Computed values

compound  symmetry  system  theory  spacing of the Ge-Ge neighbours stretched most by the load at 0% strain in tension [Å]  spacing of the Ge-Ge neighbours stretched most by the load at 1% strain in tension [Å]  spacing of the Ge-Ge neighbours stretched most by the load at 2.5% strain in tension [Å]  spacing of the Ge-Ge neighbours stretched most by the load at 5% strain in tension [Å]  spacing of the Ge-Ge neighbours stretched most by the load at 7.5% strain in tension [Å]  spacing of the Ge-Ge neighbours stretched most by the load at 10% strain in tension [Å]
Ge  P63/mmc  hexagonal-diamond structure, in tension along [10-10], other stresses relaxed  r2SCAN  2.455  2.467  2.488  2.522  2.561  2.603